At the HSEsol level, monoclinic In3N8Sc3Y2 (Pm, monoclinic) (remark: doubtful: it includes the strain energy of another functional's geometry) shows a Sc3YN4–In3YN4 mixing energy (P21/m endmembers as reference) of 31.05 meV atom⁻¹.